DFT results

MACE-MPA-0 (machine-learned potential) predicts that intermetallic Sr<sub>2</sub>EuCaMg<sub>2</sub> [I4/mmm, #139] (remark: not the ground state) has a bulk modulus of 16 GPa.
DFT (PBEsol) gives Li<sub>2</sub>ZnBrCl<sub>3</sub> [Cm, #8] a bulk modulus of 16 GPa.
DFT (PBEsol) gives intermetallic Ca<sub>6</sub>AgAuSn<sub>4</sub> [I4/mmm, #139] a bulk modulus of 45 GPa.
MACE-MPA-0 (machine-learned potential) gives intermetallic TiIn<sub>6</sub> [Fm-3m, #225] a bulk modulus of 49 GPa.
PET-MAD-S 1.6 (machine-learned potential) gives CaHN [Pnma, #62] a bulk modulus of 58 GPa.
DFT (PBEsol) predicts that ordered LiGaS<sub>1.5</sub>Se<sub>0.5</sub> [C2, #5] has a bulk modulus of 45 GPa.
SevenNet-l3i5 (machine-learned potential) predicts that AsPO<sub>4</sub> [Cmcm, #63] has a bulk modulus of 23 GPa.
HISS gives Y<sub>2</sub>In<sub>2</sub>GaN<sub>5</sub> (yttrium indium gallium nitride) [R-3m, #166] a bulk modulus of 203 GPa.
DFT (PBEsol) predicts that ordered Sr<sub>3</sub>As<sub>0.5</sub>P<sub>1.5</sub> [Cm, #8] has a bulk modulus of 38 GPa.
MACE-MPA-0 (machine-learned potential) gives YLuNb2O8 [Cm] a bulk modulus of 129 GPa.
DFT-LDA gives LiHfIrGe (lithium hafnium iridium germanide) [F-43m, #216] a bulk modulus of 178 GPa.
MACE-MPA-0 (machine-learned potential) predicts that La<sub>2</sub>AgAuO<sub>6</sub> (lanthanum silver gold oxide) [Pm, #6] has a bulk modulus of 102 GPa.
DFT (PBEsol) predicts that intermetallic IrRhCdAl [F-43m, #216] has a bulk modulus of 205 GPa.
PET-MAD-S 1.6 (machine-learned potential) predicts that LaZrSbO<sub>6</sub> [P312, #149] has a bulk modulus of 131 GPa.
DFT (PBEsol) gives intermetallic Nb<sub>4</sub>Ru [I4/m, #87] a bulk modulus of 212 GPa.
DFT (PBEsol) predicts that MgY2Cu [P4mm] has a bulk modulus of 49 GPa.
hybrid DFT (HSE06) predicts that Zn5Se2Te3 [I-4m2] has a bulk modulus of 53 GPa.
DFT (PBEsol) gives K<sub>2</sub>InCl<sub>5</sub> (potassium indium chloride) [C2, #5] a bulk modulus of 9 GPa.
PET-OMat-S (machine-learned potential) predicts that intermetallic Ti<sub>4</sub>RuPd [P4/mmm, #123] has a bulk modulus of 146 GPa.
DFT (PBEsol) predicts that ordered MoTa<sub>0.5</sub>Nb<sub>0.5</sub>C<sub>2</sub> [Pmm2, #25] has a bulk modulus of 344 GPa.
DFT (PBEsol) gives Ba<sub>2</sub>IrO<sub>3</sub> (barium iridium oxide) [Immm, #71] a bulk modulus of 112 GPa.
DFT (PBEsol) gives ordered LaAgSb<sub>0.5</sub>P<sub>0.5</sub> [P-6m2, #187] a bulk modulus of 80 GPa.
PET-OMAD-S (machine-learned potential) gives YAgSi [P63mc] a bulk modulus of 91 GPa.
PET-OMAD-S (machine-learned potential) gives Ca<sub>4</sub>As<sub>2</sub>HBr [R-3m, #166] a bulk modulus of 30 GPa.